With r²SCAN on HSE06 geometries, we obtain for an Al self-interstitial (Al_i) in alpha-Al2O3 (spin-1/2 center with charge 0 and roughly C3 symmetry) (remark: the state is in doubt) a net spin on all the Al atoms of 0.66 electrons and a net spin on all the O atoms of 0.35 electrons.